At the DFT-PBEsol level, Sc8PdCu2(110) (space group C2/m, #12) (film 8.9 angstroms in thickness) shows a vacuum work function of 3.1 eV.

At the DFT-PBEsol level, Cu5Ge(100) (space group C2/m, #12) (film 7.6 angstroms in thickness) shows a vacuum work function of 4.3 eV.